{"compound": "Cu", "space_group": "Fm-3m", "system": "(100) cleavage with O occupying interstitial sites on the fracture plane, oxygen sheet concentration 3.92/nm², equivalent to 1 in every 4 primitive planar cells, neutral supercell, split at an interlayer distance of 1.79 Å", "method": "r2SCAN+rVV10 on r2SCAN geometries", "remark": "not checked against measurements", "change in the rigid work of separation per O atom (from the pure crystal's) [eV]": -1.71, "peak traction (in rigid separation, estimated at r2SCAN's peak opening) [GPa]": 18.9, "relative change in the peak traction (from the pure crystal's, estimated at r2SCAN's peak opening) [%]": -25.1}
{"compound": "MoSi2", "space_group": "I4/mmm", "system": "(001) cleavage with O occupying interstitial sites on the fracture plane, C11b-type structure, O coverage 2.44 nm⁻² (1 per 4 in-plane primitive cells), neutral supercell, cut across a 1.33 Å interplanar gap, both faces Si-terminated", "method": "r2SCAN+rVV10 on r2SCAN geometries", "remark": "not checked against measurements", "change in the rigid work of separation per O atom (from the pure crystal's) [eV]": -2.24, "peak traction (in rigid separation, estimated at r2SCAN's peak opening) [GPa]": 30.8, "relative change in the peak traction (from the pure crystal's, estimated at r2SCAN's peak opening) [%]": -15.1}